{"formula": "CdNiO2", "sg": "Fd-3m", "xc": "PBE", "remark": "doubtful", "N(E) within ~0.4 eV of E_F [states/eV per atom]": 0.177, "spin polarization near the Fermi level [%]": -36.77}